We ran PW6B95-D3(BJ)//ωB97X-D3(BJ) on the entrance-channel complex of the gas-phase Si(OCH3)4 + Br → Si(OCH2)(OCH3)3 + HBr abstraction (multiplicity: doublet) (remark: not checked against measurements) and found that its ΔH_298 with respect to the isolated reactants is -15.7 kJ/mol. When the product complex of the gas-phase protolysis Rh(EtCp)(chd) + HBr → Rh(chd)Br + EtCpH (singlet; EtCpH: 1-ethylcyclopentadiene, chd: 1,3-cyclohexadiene) is calculated with PW6B95-D3(BJ)//ωB97X-D3(BJ) (remark: not checked against measurements), the ΔH_298 with respect to the isolated reactants is -35.6 kJ/mol. When the product complex of the gas-phase protolysis Pt(MeCp)(CH3)3 + HBr → Pt(CH3)3Br + MeCpH (singlet; MeCpH: 1-methylcyclopentadiene) is calculated with r2SCAN-D4//ωB97X-D3(BJ) (remark: not checked against measurements), the ΔH_298 with respect to the isolated reactants is -58.3 kJ/mol. When the reactant complex of the gas-phase protolysis MoCl4 + CH3CH2OH → Mo(CH3CH2O)Cl3 + HCl (triplet) is calculated with PW6B95-D3(BJ)//ωB97X-D3(BJ) (remark: not checked against measurements), the ΔH_298 with respect to the isolated reactants is -73.8 kJ/mol. We ran ωB97M-V//ωB97X-D3(BJ) on the reactant complex of the gas-phase abstraction Cu(Me-amd) + OH → Cu(CH3NC(CH3)NCH2) + H2O (doublet; Me-amd: N,N'-dimethylacetamidinate) (remark: not checked against measurements) and found that its ΔH_298 with respect to the isolated reactants is -279.3 kJ/mol. When the product complex of the gas-phase abstraction Pt(CH3)3Cp + O → Pt(CH2)(CH3)2Cp + OH (spin triplet) is calculated with PBE0-D3(BJ)//ωB97X-D3(BJ) (remark: not checked against measurements), the ΔH_298 with respect to the isolated reactants is -49.1 kJ/mol. When an intermediate of the gas-phase ligand exchange Rh(EtCp)(chd) + AlH3 → RhH(chd) + AlH2(EtCp) (singlet, with both the old and the new bonds; chd: 1,3-cyclohexadiene) is calculated with PBE0-D3(BJ)//ωB97X-D3(BJ) (remark: not checked against measurements), the ΔH_298 with respect to the isolated reactants is -85.7 kJ/mol. When the product complex for the gas-phase abstraction reaction NiCl2 + GeH3 → NiCl + GeH3Cl (multiplicity: doublet) is calculated with ωB97M-V//ωB97X-D3(BJ) (remark: not checked against measurements), the ΔH_298 with respect to the isolated reactants is -159.9 kJ/mol. We ran PW6B95-D3(BJ)//ωB97X-D3(BJ) on the W(CH3)4(NH2)2···NH3 precursor complex on the gas-phase protolysis pathway to W(CH3)3(NH2)3 + CH4 (multiplicity = 1) (remark: not checked against measurements) and found that its ΔH_298 with respect to the isolated reactants is -37.0 kJ/mol. When the reactant complex of the gas-phase abstraction Rh(acac)(cod) + CH3 → Rh(cyclo[CH2CH2CHCHCH2CHCHCH])(acac) + CH4 (doublet; acac: acetylacetonate, cod: 1,5-cyclooctadiene) is calculated with PBE0-D3(BJ)//ωB97X-D3(BJ) (remark: not checked against measurements), the ΔH_298 with respect to the isolated reactants is -38.4 kJ/mol. When the reactant complex of the gas-phase protolysis SiF4 + (CH3)2NNH2 → SiF3NHN(CH3)2 + HF (singlet) is calculated with r2SCAN-D4//ωB97X-D3(BJ) (remark: not checked against measurements), the ΔH_298 with respect to the isolated reactants is -54.7 kJ/mol. When an intermediate in the gas-phase formation of MoO(C2H5)Cl2 and Al(C2H5)2Cl from MoOCl3 and Al(C2H5)3 via ligand exchange (doublet, with both the old and the new bonds, off the path) is calculated with PW6B95-D3(BJ)//ωB97X-D3(BJ) (remark: not checked against measurements), the ΔH_298 with respect to the isolated reactants is -117.6 kJ/mol. We ran ωB97M-V//ωB97X-D3(BJ) on the reactant complex of the gas-phase abstraction Ti(N(CH3)2)2Cl2 + O → Ti(CH3NCH2)(N(CH3)2)Cl2 + OH (triplet) (remark: not checked against measurements) and found that its ΔH_298 with respect to the isolated reactants is -306.9 kJ/mol. We ran ωB97M-V//ωB97X-D3(BJ) on the precursor complex in the gas-phase ligand metathesis of Si(CH3)3(OCH3) with Al(CH3)3 giving Si(CH3)4 and Al(CH3O)(CH3)2 (multiplicity = 1) (remark: not checked against measurements) and found that its ΔH_298 with respect to the isolated reactants is -83.3 kJ/mol. When the precursor complex in the gas-phase ligand metathesis of InCl3 with Ga(CH3)3 giving In(CH3)Cl2 and Ga(CH3)2Cl (multiplicity = 1) is calculated with PW6B95-D3(BJ)//ωB97X-D3(BJ) (remark: not checked against measurements), the ΔH_298 with respect to the isolated reactants is -39.9 kJ/mol. We ran r2SCAN-D4//ωB97X-D3(BJ) on the precursor complex in the gas-phase ligand metathesis of RhF6 with Ga(CH3)3 giving Rh(CH3)F5 and Ga(CH3)2F (S = 3/2) (remark: not checked against measurements) and found that its ΔH_298 with respect to the isolated reactants is -247.9 kJ/mol. When the precursor complex in the gas-phase ligand metathesis of TiH2Br2 with BH3 giving TiH3Br and BH2Br (multiplicity = 1) is calculated with r2SCAN-D4//ωB97X-D3(BJ) (remark: not checked against measurements), the ΔH_298 with respect to the isolated reactants is -242.1 kJ/mol. We ran ωB97M-V//ωB97X-D3(BJ) on an intermediate of the gas-phase ligand exchange MgCp2 + AlCl3 → MgCpCl + AlCpCl2 (singlet, with both the reactant and the product bonds) (remark: not checked against measurements) and found that its ΔH_298 with respect to the isolated reactants is -118.8 kJ/mol. When the reactant complex of the gas-phase protolysis Al(CH3)F2 + HF → AlF3 + CH4 (singlet) is calculated with r2SCAN-D4//ωB97X-D3(BJ) (remark: not checked against measurements), the ΔH_298 with respect to the isolated reactants is -59.5 kJ/mol. When the reactant complex of the gas-phase ligand exchange TaH2Cl3 + BH3 → TaH3Cl2 + BH2Cl (singlet) is calculated with PBE0-D3(BJ)//ωB97X-D3(BJ) (remark: not checked against measurements), the ΔH_298 with respect to the isolated reactants is -191.0 kJ/mol. We ran r2SCAN-D4//ωB97X-D3(BJ) on the reactant complex of the gas-phase reaction Si(CH3)3(NHSi(CH3)3) + Si(NH2)(OSiH3)3 → Si(CH3)3(NH2) + Si(CH3)3(NHSi(OSiH3)3) (singlet; second reactant: a molecular model of an amino group on oxide; surface modeled: silicon oxynitride) (remark: not checked against measurements) and found that its ΔH_298 with respect to the isolated reactants is -31.4 kJ/mol. We ran PBE0-D3(BJ)//ωB97X-D3(BJ) on the product complex of the gas-phase protolysis Ir(acac)(CO)2 + PH3 → Ir(PH2)(CO)2 + Hacac (singlet; Hacac: acetylacetone (enol), acac: acetylacetonate) (remark: not checked against measurements) and found that its ΔH_298 with respect to the isolated reactants is 10.8 kJ/mol. We ran PW6B95-D3(BJ)//ωB97X-D3(BJ) on the precursor complex in the gas-phase ligand metathesis of WH3Cl2 with AlH3 giving WH4Cl and AlH2Cl (multiplicity: doublet) (remark: not checked against measurements; strong spin-orbit coupling is left out) and found that its ΔH_298 with respect to the isolated reactants is -147.5 kJ/mol. When the Mo(OH)2F4···H2O precursor complex on the gas-phase protolysis pathway to Mo(OH)3F3 + HF (multiplicity = 1) is calculated with PBE0-D3(BJ)//ωB97X-D3(BJ) (remark: not checked against measurements), the ΔH_298 with respect to the isolated reactants is -48.6 kJ/mol.